DFT results

With DD-PBE0 on HSE06 geometries, we obtain for the V_Mg–Ga_Mg complex in cubic MgO (magnesium oxide) [Fm-3m, cubic] (charge 0, spin 1/2, about Cs symmetry, nucleus: Mg with 6 O at 2.01 to 2.23 Å, 2.23 Å from the atom with the most spin) (remark: HSE06, which gave the structure, may spread the hole too far) a quadrupole coupling eQVzz/h of ²⁵Mg of 6.83 MHz and a net spin on the atom (in its Voronoi cell) of 0.010 electrons.